GeSbScTe4 (space group P2, No. 3) was studied in GGA-PBE (remark: doubtful: it includes the strain energy of another functional's geometry), where its ΔE vs. F222 order equals 9.977 meV per atom.
Experiment gives Fe (Im-3m) a longitudinal speed of sound of 5.85 km/s (293 K, isotropic solid) and a transverse speed of sound of 3230 m/s (from measured elastic properties). Experiment gives Fe (bcc, Im-3m) a Poisson's ratio of 0.3. Experiment gives Fe (α (bcc), Im-3m) a Debye temperature of 470 K (ferromagnetic). Fe (space group Fm-3m, No. 225) was studied in RPBE (remark: doubtful), where its c44 equals 229.8 GPa, its ν_VRH equals 0.241, its isotropic aggregate V_P equals 7.450 km s⁻¹, its S-wave velocity of the polycrystalline material equals 4.354 km s⁻¹ and its Θ_D (elastic) equals 654.5 K.
Within GGA-PBEsol, Ge2Ir5PdSi (space group Amm2, No. 38) (at 3 GPa) is found to have a N(E) within ~0.2 eV of E_F of 0.947 states/eV per atom.
Nb2Se5 (space group P2/m, No. 10) was studied in LDA, where its N(E) within ~0.2 eV of E_F equals 0.651 states/eV per atom.